DFT results

| Crystal | Space group | Theory | Mean atomic volume [Å³/atom] |
|---|---|---|---|
| tetragonal Hf4CrN5 | No. 87 | GGA-PBEsol | 10.9 |
| NiPt | R-3m | vdW-DF-C09 | 13.1 |